In-substituted polar orthorhombic HfO2 with In on 6.25% of cation sites and 1.56% of the O sites vacant to compensate it, (001) layer strained biaxially by -2%, random alloy modelled by a single Hf30In2O63 SQS, no domain walls, long axis as 1 and polarization direction as 3, fluorite taken as the nonpolar reference | LDA (remark: not checked against measurements) | piezoelectric constant d33,f of a clamped film (along its normal) -1.75 pm/V
wurtzite-type GaN with gadolinium substituted on 16.7% of the cation sites, (0001) growth plane, 0% biaxial strain, one quasi-random Ga40Gd8N48 simulation cell, free of domain walls | r2SCAN+rVV10 (remark: this method missed its lab check) | piezoelectric constant d33,f of a clamped film (along its normal) 4.17 pm/V